Simulation summary

crystal, symmetry, case, observed, functional, calculated Eg (direct) [eV]
ordered Sc0.5In0.5N, "R-3m, No. 166", -, -, WC, 2.260
Pb2MgS2Se, P-3m1, +2% biaxial strain in the (0001) plane, -, r2SCAN+rVV10, 1.069
1T-HfS2, "P-3m1, No. 164", "under uniaxial strain of +2% in the [1-100] direction, other dimensions fixed", -, r2SCAN+D3(BJ)-ATM, 2.153
Al2N6Sc3Y, "Pmm2, No. 25", -, -, HSE06, 1.549
monoclinic InSe, C2/m, -, "InSe (rhombohedral, R3m): smallest direct gap = 1.35 eV", PBE0, 2.324
ordered Al0.75In0.25P, "P-43m, No. 215", -, -, HSE06@PBE, 2.414
InN3Sc2, "P-3m1, No. 164", "+3% biaxial strain in (0001), no Poisson relaxation", -, HSEsol, 3.408
ilmenite CdO3Sn, "R-3, No. 148", -, band gap = 3.07 eV (ilmenite), HSE06@PBE, 2.817